Formula; Space group; Case; Method; Remark; Result
PrPd2Si2; I4/mmm; (103) surface; DFT (r2SCAN); -; surface energy γ 1.27 J/m2
trigonal Ge2Sb2Te5(0001) contacted by cubic Nb3Au(111); -; -; r2SCAN+rVV10 with HSE06 band edges; this method failed a lab check: a barrier's change between two metals on one substrate; "electron barrier height 0.466 eV; hole barrier height -0.133 eV"
monoclinic barium calcium phosphide Ba2CaP2; P21/c; -; an estimate of the branch point (r2SCAN+rVV10); -; branch-point energy relative to the valence band maximum 0.95 eV
TiTe2/ML WSi2N4 junction; -; -; r2SCAN+rVV10; -; "unrelaxed separation energy per unit area 0.280 J/m2; interfacial spacing 3.57 angstrom; contact work function 5.03 eV; sheet-induced vacuum level shift -0.168 eV"
film of cubic Na(100) on tetragonal TaRu(101); -; -; r2SCAN+rVV10; -; "work of separation W_sep 1.33 J/m2; shortest film–substrate distance 2.75 angstrom; work function difference (Na minus TaRu) -1.99 eV"
film of tetragonal FeNi(001) on cubic Rh(100); -; -; r2SCAN+rVV10; -; "work of separation W_sep 5.21 J/m2; shortest film–substrate distance 2.46 angstrom; work function difference (FeNi minus Rh) -0.166 eV"
film of cubic Ta(110) on monoclinic Bi2Se3O10(11-1); -; -; r2SCAN+rVV10; -; "shortest film–substrate distance 2.01 angstrom; interface dipole 0.0146 eV"
Fm-3m MgSe(100) on Pbam PbZrO3(001); -; -; r2SCAN+rVV10; -; "work of separation W_sep 0.817 J/m2; shortest film–substrate distance 2.04 angstrom; interface dipole 0.990 eV"
I41/a ZrGeO4(103) on P63/mmc BN(0001); -; -; r2SCAN+rVV10 with HSE06 band edges; -; "band offset VBM(ZrGeO4) − VBM(BN) -1.62 eV; band offset CBM(ZrGeO4) − CBM(BN) -1.31 eV"
film of tetragonal CuInTe2(110) on tetragonal ZnSnSb2(110); -; -; r2SCAN+rVV10; -; "work of separation W_sep 1.10 J/m2; shortest film–substrate distance 2.53 angstrom; interface dipole -0.00635 eV"
orthorhombic GeSe(100)/trigonal TiS2(0001) heterojunction; -; -; r2SCAN+rVV10 with HSE06 band edges; -; "band offset VBM(GeSe) − VBM(TiS2) 0.304 eV; band offset CBM(GeSe) − CBM(TiS2) 1.02 eV"
V on BP(001); -; -; r2SCAN with HSE06 band edges; "this method failed a lab check: a barrier's change between two contacts on one III–V crystal; this method failed a lab check: a barrier's change between two nitrides or other such compounds on Si or Ge"; "electron barrier height 0.831 eV; hole barrier height 1.12 eV"
Sc3FeC4; Immm; -; DFT (r2SCAN); -; "ρ_calc 4.42 g/cm³; decomposition energy ΔE_d (compound minus competing phases) -17 meV per atom; cohesive energy of the solid 6.40 eV per atom; density of states at the Fermi level 0.25 per eV per atom"
Fm-3m Rh(111) on Fm-3m NaI(100); -; -; r2SCAN+rVV10 with HSE06 band edges; this method failed a lab check: a barrier's change between two metals on one substrate; "electron barrier height 1.64 eV; hole barrier height 2.82 eV"
Fd-3m Fe3O4(100) on P4/nmm ThOS(001); -; -; r2SCAN+rVV10; this method failed a lab check: work of separation; work of separation W_sep 0.986 J/m2
film of tetragonal RuO2(110) on tetragonal Ag2BaGeS4(001); -; -; r2SCAN+rVV10; this method failed a lab check: work of separation; work of separation W_sep 1.07 J/m2
film of cubic SrTl(111) on SiO2(101) (I-42d); -; -; r2SCAN+rVV10; -; shortest film–substrate distance 2.40 angstrom
rhombohedral NaLuS2(10-14)/tetragonal BaTiO3(100) heterojunction; -; -; r2SCAN+rVV10 with HSE06 band edges; -; "band offset VBM(NaLuS2) − VBM(BaTiO3) 1.79 eV; band offset CBM(NaLuS2) − CBM(BaTiO3) 1.76 eV"
F-43m SiGe(110) on R-3m CuInO2(11-20); -; -; r2SCAN+rVV10; -; "work of separation W_sep 1.84 J/m2; shortest film–substrate distance 1.69 angstrom; interface dipole 0.892 eV"
P4/nmm CaHCl(001) on Pm-3m SrTiO3(100); -; -; r2SCAN+rVV10; -; "work of separation W_sep 0.630 J/m2; shortest film–substrate distance 2.66 angstrom; interface dipole -0.713 eV"
F-43m GaN(110) on Pnnm In4Te3(100), fit 2; -; -; r2SCAN+rVV10; -; "work of separation W_sep 1.19 J/m2; shortest film–substrate distance 2.23 angstrom; interface dipole -0.456 eV"
Fm-3m PbS(100) on F-43m GaAs(100), fit 2; -; -; r2SCAN+rVV10 with HSE06 band edges; -; "band offset VBM(PbS) − VBM(GaAs) -0.186 eV; band offset CBM(PbS) − CBM(GaAs) -1.05 eV"
film of orthorhombic ScGe(001) on cubic AlSb(110), lattice match 2; -; -; r2SCAN+rVV10; -; "shortest film–substrate distance 2.47 angstrom; interface dipole -0.786 eV"
Fm-3m KI(100) on P42/mnm SnO2(100); -; -; r2SCAN+rVV10 with HSE06 band edges; -; "band offset VBM(KI) − VBM(SnO2) 1.69 eV; band offset CBM(KI) − CBM(SnO2) 3.54 eV"
film of monoclinic Ca3V2O8(201) on tetragonal CuGaSe2(103); -; -; r2SCAN+rVV10; -; "work of separation W_sep 0.943 J/m2; shortest film–substrate distance 1.93 angstrom; interface dipole -1.78 eV"
Fm-3m Al(111) on P2/c ScNbO4(110); -; -; r2SCAN+rVV10; -; "shortest film–substrate distance 1.85 angstrom; interface dipole 0.522 eV"
CsCl-type HfCo; -; -; DFT (r2SCAN); -; "largest atomic magnetic moment 1.44 Bohr magnetons; magnetization 0.354 T; abs((N_↑ − N_↓)/(N_↑ + N_↓)) at E_F 63 %; energy of the lowest non-ferromagnetic order relative to the ferromagnetic state 34 meV per magnetic atom"
film of trigonal Ge3N4(10-10) on cubic KMgF3(100); -; -; r2SCAN+rVV10; -; "work of separation W_sep 0.890 J/m2; shortest film–substrate distance 1.83 angstrom; interface dipole 0.858 eV"
Pd(111)/polar orthorhombic hafnia-structured ZrO2(210); -; -; r2SCAN+rVV10 with HSE06 band edges; -; electron barrier height 2.77 eV
film of tetragonal Mo5Ge3(110) on TiSi2(001) (Fddd), lattice match 3; -; -; r2SCAN+rVV10; -; "work of separation W_sep 3.86 J/m2; shortest film–substrate distance 2.43 angstrom; work function difference (Mo5Ge3 minus TiSi2) 1.02 eV"
film of cubic TiN(100) on orthorhombic RuAs2(010), lattice match 3; -; -; r2SCAN+rVV10; this method failed a lab check: work of separation; work of separation W_sep 1.25 J/m2
film of orthorhombic Ru5Si3(010) on cubic Au(111); -; -; r2SCAN+rVV10; -; "work of separation W_sep 2.80 J/m2; shortest film–substrate distance 2.48 angstrom; work function difference (Ru5Si3 minus Au) -0.659 eV"